Simulation summary

intermetallic Sc3IrZn2 in P4/mmm was studied in r2SCAN, where its mean atomic volume equals 17.9 Å³ per atom. Within MACE-MPA-0 (machine-learned potential), the zirconium selenide Zr3Se in Cmcm (+4.5% uniaxial strain along [010]) is found to have a mean atomic volume of 21.0 Å³ per atom. Within PBEsol, the strontium magnesium oxide SrMgO4 in C2 (+1% biaxial strain in the (100) plane) is found to have a m_e* of 1.31 m0. Within PBEsol, Ba1 Ca1 Ge1 S4 in P2_1/m (-3% uniaxial strain along [100], other dimensions held) is found to have a m_e* of 0.70 m0. Mg3Au2Zn in Cmmm (-2% uniaxial strain along [010]) was studied in PBEsol (remark: doubtful: the k-mesh, or the interpolation on it, may be too coarse), where its N(E) within ~0.2 eV of E_F equals 0.260 states/eV per atom. intermetallic YRuZn4 in F-43m was studied in PBEsol, where its enthalpy of formation equals -0.30 eV/atom. Within RPA@r2SCAN, MoPd in R-3m is found to have an energy relative to the Pmma phase of 143.0 meV per atom. CoGaGe in P4/nmm was studied in rMS-RPBEl, where its magnetic moment equals 0.18 μ_B/atom. the niobium tungsten selenide NbW3Se8 in Imm2 was studied in WC (remark: doubtful: it includes the strain energy of another functional's geometry), where its enthalpy of formation equals -0.61 eV/atom. Within HSE06, MgCd3SeTe3 in Amm2 is found to have a calculated direct band gap of 1.559 eV. Ta8V in I4/mmm was studied in r2SCAN, where its N(E) within ~0.2 eV of E_F equals 1.317 states/eV per atom. intermetallic Ta3W3Ti2 in Immm (at 16 GPa) was studied in EAM (force field), where its mean atomic volume equals 15.9 Å³ per atom. orthorhombic germanium(II) sulfide in Pnma was studied in r2SCAN (remark: doubtful: it includes the strain energy of another functional's geometry), where its enthalpy of formation equals -0.28 eV/atom. Experiment gives GeS (Pnma) a formation enthalpy of -0.358 eV/atom (orthorhombic). Au2 Mn1 Se4 Si1 in I-42m was studied in optB86b-vdW, where its N(E) within ~0.2 eV of E_F equals 0.082 states/eV per atom, its spin polarisation in the vicinity of the Fermi level equals 45.96 % and its maximum site-projected spin moment equals 4.123 μB. Within PBEsol, the magnesium titanium tantalum oxide MgTi2TaO6 in R3 (-1.6% biaxial strain in the (0001) plane) is found to have an energy difference ΔE with respect to the unstrained lattice of 5.410 meV per atom and an average in-plane normal stress (+ tensile, − compressive) of -5.043 GPa. Within HSE06, a 2D form of Se3 Sn4 Te1 is found to have an ionization energy of 4.61 eV.